Li11Nb12O36 (space group P1), (01-4) surface / DFT-r2SCAN (remark: perhaps lowered by a distortion) / surface energy γ 0.9 J m⁻²
Mg2MnTi3O8 (space group R3m, rhombohedral) / DFT-r2SCAN / shear modulus 68 GPa / tensile modulus 180 GPa